Compound, Space group, Case, Theory, Remark, Result
GaInSe2, -, "2D form, uniaxial ε = +1% along the shortest lattice translation", PBEsol, doubtful, ionization energy 6.04 eV
Bi2Br3I3, -, "2D form, uniaxial strain of +1.2% in the sheet plane, transverse to the shortest primitive vector", HSE06@PBE, -, calculated band gap 3.42 eV
tetragonal Sc2PbTe4, I-4m2, under 3 GPa pressure, PET-MAD-S 1.6 (machine-learned potential), -, volume 30.5 Å³ per atom
LaMn2SbBi, P3m1, -, RPBE, -, magnetic moment 0.03 μB per atom